DFT results

Calculations on CoAsS (cobalt arsenide sulfide) in #31 with RPA@r2SCAN yield a ΔH_f of -0.53 eV/atom.
With RPA@r2SCAN, we obtain for Ca2IrSi in #38 a ΔH_f of -0.50 eV/atom.